Simulation summary

DD-RSH-CAM gives substitutional phosphorus on the oxygen site in rutile germanium oxide (remark: an unsure finite-size correction; the host's gap may be too wide; this method missed its lab check) a trap level E_t − E_v (+3/+5) of 3.10 eV and a trap depth E_c − E_t (+3/+5) of 2.14 eV.

DD-RSH-CAM predicts that substitutional boron on the nitrogen site in hexagonal gallium(III) nitride has a trap level E_t − E_v (0/+4) of 1.75 eV, a trap depth E_c − E_t (0/+4) of 1.89 eV, a trap level E_t − E_v (-1/0) of 2.16 eV, a trap depth E_c − E_t (-1/0) of 1.47 eV, a trap level E_t − E_v (-2/-1) of 2.82 eV and a trap depth E_c − E_t (-2/-1) of 0.81 eV.